Computed values

InGa3Se4 [Cm] (+0.75% uniaxial strain along [100]) was studied in PET-OMAD-S+D3(BJ) (machine-learned potential), where its energy relative to the unstrained structure equals 0.194 meV/atom and its uniaxial stress σ (positive in tension) equals 0.337 GPa.
Within PBEsol, Cd<sub>2</sub>SnS<sub>3</sub> [P-3m1, No. 164] is found to have a bulk modulus of 76 GPa.
Within PBEsol, Ca<sub>2</sub>ZrTiO<sub>6</sub> [P4/mmm, No. 123] is found to have an elastic tensor component C<sub>33</sub> of 352.1 GPa and an elastic tensor component C<sub>44</sub> of 76.11 GPa.
Ta3VO10 [Pm] (on the lattice of Ta3NbO10) was studied in PBE+U, where its theoretical smallest direct gap equals 1.580 eV.
Sr<sub>2</sub>ZrTiO<sub>6</sub> [P4mm, No. 99] was studied in PBE (remark: without LO-TO splitting), where its highest optical phonon frequency at Γ equals 764 cm^-1.
Within r2SCAN, a sheet of HfSnSSe3 (on the lattice of HfTiSSe3) is found to have an electronic density of states near the Fermi level (within about 0.2 eV) of 0.127 states/eV per atom.
Within LDA, Ni<sub>3</sub>Al<sub>5</sub> [P4/mmm, No. 123] ((001) in-plane biaxial strain of -1%) (remark: doubtful: the k-mesh, or the interpolation on it, may be too coarse) is found to have an electronic density of states near the Fermi level (within about 0.2 eV) of 0.290 states/eV per atom.
SnHgS<sub>2</sub> [P4/mmm, No. 123] was studied in MACE-MPA-0 (machine-learned potential), where its polycrystalline shear modulus in the Voigt-Reuss-Hill approximation equals 17.29 GPa, its VRH Young's modulus equals 46.79 GPa, its elastic tensor component C<sub>11</sub> equals 76.81 GPa, its elastic tensor component C<sub>12</sub> equals 45.68 GPa, its elastic tensor component C<sub>13</sub> equals 38.74 GPa and its elastic tensor component C<sub>33</sub> equals 76.59 GPa.
B3As2Sb [Imm2] was studied in WC, where its theoretical smallest direct gap equals 1.325 eV.
Pd3Hg [Pm-3m] was studied in revPBE, where its electronic density of states near the Fermi level (within about 0.2 eV) equals 1.032 states/eV per atom, its mean carrier speed at the Fermi energy equals 3.217 10⁵ m/s, its polycrystalline shear modulus in the Voigt-Reuss-Hill approximation equals 34.53 GPa, its VRH Young's modulus equals 95.29 GPa, its elastic tensor component C<sub>11</sub> equals 152.1 GPa and its elastic tensor component C<sub>12</sub> equals 122.2 GPa.
Within PBEsol, an ultrathin sheet of zinc aluminate is found to have an average nearest-neighbor distance of 1.813 angstrom, a vertical height h between the lowest and highest atoms of 6.956 angstrom, a unit-cell edge length a of 3.048 angstrom and an average distance from the O site to its first coordination shell of 1.889 angstrom.
fluorite-type stannic oxide was studied in PBEsol, where its theoretical smallest direct gap equals 1.610 eV. Measurements on SnO2 (rutile, P42/mnm) find a band gap of 3.5 eV.